r²SCAN with HSE06 band edges run on ordered GaAs0.25P0.75 (space group P-43m, no. 215), Eu substituting for Ga (EuGa) finished: acceptor level (0/-1) above Ev = 0.93 eV, acceptor level (0/-1) below Ec = 1.01 eV